Computed values

1. LiF(100), ligand transfer F* + SOCl2 → Cl* + SOFCl, which hands Cl to a top Li atom (originally bonded to 5 F), A = 1.18 nm² per surface cell: rev-vdW-DF2//r2SCAN+rVV10 (remark: not checked against measurements) pre-reaction adsorption energy, negative for a bound state -0.32 eV, ΔE_r from isolated reactants to desorbed products 0.38 eV, energy of the adsorbed product state with respect to the separated reactants 0.04 eV, desorption energy of the gaseous reaction product 0.34 eV
2. amorphous Al2SiO5 network, reaction Si-O + H2 → Si-H + H-O of one molecule with one Si-O bond, one reaction site chosen for a low transition state: 1.57 Å bond, attacked Si 4-fold coordinated by O, leaving O linked to 1 Si and 1 Al at 121° from the bond: r2SCAN+rVV10 (remark: a learned potential made the glass; the attacked bond doesn't fully break) zero-point contribution to the energy of reaction (referenced to the isolated molecule and pristine glass) 0.25 eV
3. aqueous cleavage of the Si-Si bond of Si(OH)-Si across the dimer of a nine-atom cage cut from Si(100) and capped with H (a cluster model of silicon) by F⁻, with 3 extra explicit water molecules and 1 M etchant, via an associative route: ωB97M-V/SMD//B3LYP-D4 (remark: this method missed its lab check; the change with temperature is unreliable) ΔG‡ at 80 °C (maximum rise in G from the reactants or any prior minimum) 47.2 kJ/mol, log10 of the Eyring rate constant per bond (s⁻¹) at 80 °C and 1 M etchant 5.9
4. amorphous gallium-zinc oxide (5:1 Ga:Zn), O atom (bonded to 3 Ga at 1.83 to 1.95 Å) (the 2nd highest in coupling of 3 such), pristine, quenched model 4: HSE06 on r2SCAN geometries (remark: such values missed their lab check; a learned potential made the glass) ¹⁷O QCC (C_Q) 5.40 MHz
5. amorphous 10:1:1 indium-gallium-zinc oxide, O atom (bonded to 3 In and 1 Zn; 2.81 Å from the defect) at an O vacancy holding two H (charge +2; as one H on metal and a hydroxyl; the missing O was bonded to 3 In and 1 Ga; nearest metals Ga at 1.8 Å, In at 2.2 Å, In at 2.5 Å, In at 2.8 Å and In at 3.6 Å): HSE06 on r2SCAN geometries (remark: such values missed their lab check; a learned potential made the glass; includes a lasting rearrangement of the glass; the sign means little, as η is near 1) ¹⁷O QCC (C_Q) -1.25 MHz
6. Hf_Mo with adjacent adsorbed H in monolayer 2H-MoTe2 without substrate: rev-vdW-DF2 (remark: the same atoms are lower as another defect; not checked against measurements) formation energy when neutral (from hcp Hf, H2 gas and bcc Mo) -0.11 eV
7. SiH3SiH2SiH2 adsorbate on the Si-terminated (011) surface of IrSi (axis setting b < a < c) precovered with 7.6 Si atoms per nm², lateral cell area: 1.57 nm²: rev-vdW-DF2 (remark: this method missed its lab check on clean surfaces; an adsorbate has partly split; an adsorbed state may be short-lived) ΔΔE_ads vs. clean surface (positive = weaker binding) 1.26 eV
8. Ru₁ on 1.5% biaxially strained (tensile) graphene: PBEsol (remark: the same calculation in r2SCAN+rVV10 missed its lab check on metal adatoms) adsorption energy referenced to the isolated gas-phase atom (negative if bound) -2.532 eV